Al₂(AsO₄)(OH)₃ [C2/m] by HSE06 => computed smallest direct band-gap energy E_g,dir 6.36 eV, computed E_g^SOC 6.36 eV